Ag$_{2}$GeS$_{3}$ (Cmc2$_{1}$, orthorhombic) / r2SCAN+rVV10 / density ρ 4.85 g/cm^3 / atomisation energy per atom 3.55 eV/atom [experiment: density 4.828 g/cm³ (orthorhombic, calculated from lattice parameters, X-ray)]
AgI (F-43m) / r2SCAN / density ρ 5.48 g/cm^3 / formation energy with respect to competing phases -81 meV/atom / atomisation energy per atom 2.37 eV/atom [experiment: density 5.683 g/cm³ (miersite (α), 303 K); AgI (phase not stated): cohesive energy 109 kcal/mol (four-coordinate structure)]